r2SCAN predicts that amorphous Al55Ti30Y15 oxide (remark: a learned potential made the glass) has a total dielectric constant (electronic + ionic) of 15.2.
r2SCAN predicts that amorphous Al₁₅.₃Si₁₃.₈Ba₁₀.₂O₆₀.₇ (remark: a learned potential made the glass) has a total dielectric constant (electronic + ionic) of 8.13.
r2SCAN predicts that amorphous Al61Si39 oxynitride with 12% N (remark: a learned potential made the glass) has a total dielectric constant (electronic + ionic) of 7.38.
r2SCAN gives amorphous GaAsSe (atomic ratio Ga:As:Se = 18:31:51) (remark: a learned potential made the glass) a total dielectric constant (electronic + ionic) of 12.6.
r2SCAN predicts that amorphous Ta oxide (remark: a learned potential made the glass) has a total dielectric constant (electronic + ionic) of 22.5.
r2SCAN predicts that amorphous In₁₇.₄Sn₁₄.₅Ga₅.₂O₆₂.₉ (remark: a learned potential made the glass) has a total dielectric constant (electronic + ionic) of 14.3.
r2SCAN gives amorphous Hf56Ti24Sr20 oxide (remark: a learned potential made the glass) a total dielectric constant (electronic + ionic) of 18.5.
r2SCAN predicts that amorphous Si85Mg15 oxynitride with 19% N (remark: a learned potential made the glass) has a total dielectric constant (electronic + ionic) of 5.65.
r2SCAN predicts that amorphous GaGeSbSe (atomic ratio Ga:Ge:Sb:Se = 13:23:23:41) (remark: a learned potential made the glass) has a total dielectric constant (electronic + ionic) of 19.0.
r2SCAN predicts that amorphous In₂₅.₉Ga₉.₄Sn₃.₉O₆₀.₈ (remark: a learned potential made the glass) has a total dielectric constant (electronic + ionic) of 15.9.
r2SCAN gives amorphous Zn₃₀.₃In₁₀.₉Sn₄.₁O₅₄.₈ (remark: a learned potential made the glass) a total dielectric constant (electronic + ionic) of 16.0.
r2SCAN gives amorphous Zr52Hf25La23 oxide (remark: a learned potential made the glass) a total dielectric constant (electronic + ionic) of 23.3.
r2SCAN gives amorphous Hf67Ti23Al10 oxide (remark: a learned potential made the glass) a total dielectric constant (electronic + ionic) of 19.9.
r2SCAN predicts that amorphous Si₁₈.₆B₁₀.₂Ti₆.₃O₆₅ (remark: a learned potential made the glass) has a total dielectric constant (electronic + ionic) of 4.61.
r2SCAN predicts that amorphous Zn₂₅.₂Ga₁₀.₄Si₇.₈O₅₆.₅ (remark: a learned potential made the glass) has a total dielectric constant (electronic + ionic) of 10.6.
r2SCAN predicts that amorphous Ta₂₂Al₆.₃W₁.₈O₆₉.₉ (remark: a learned potential made the glass) has a total dielectric constant (electronic + ionic) of 14.8.
r2SCAN gives amorphous Al₂₁.₆Ca₉.₂Si₉.₂O₆₀ (remark: a learned potential made the glass) a total dielectric constant (electronic + ionic) of 7.89.
r2SCAN predicts that amorphous Sn71Zn29 oxide (remark: a learned potential made the glass) has a total dielectric constant (electronic + ionic) of 14.5.
r2SCAN predicts that amorphous Ta₁₆.₆Zn₉.₅Nb₆.₅O₆₇.₄ (remark: a learned potential made the glass) has a total dielectric constant (electronic + ionic) of 18.5.
r2SCAN predicts that amorphous Zr₂₂Hf₈.₂Ta₂.₆O₆₇.₁ (remark: a learned potential made the glass) has a total dielectric constant (electronic + ionic) of 24.2.
r2SCAN predicts that amorphous Si78K22 oxide (remark: a learned potential made the glass) has a total dielectric constant (electronic + ionic) of 5.10.
r2SCAN gives amorphous In₃₁.₇Zn₆.₁Zr₂.₈O₅₉.₃ (remark: a learned potential made the glass) a total dielectric constant (electronic + ionic) of 17.0.
r2SCAN gives amorphous Si50Y32B18 oxide (remark: a learned potential made the glass) a total dielectric constant (electronic + ionic) of 8.09.
r2SCAN predicts that amorphous SiAsSe (atomic ratio Si:As:Se = 31:24:45) (remark: a learned potential made the glass) has a total dielectric constant (electronic + ionic) of 8.25.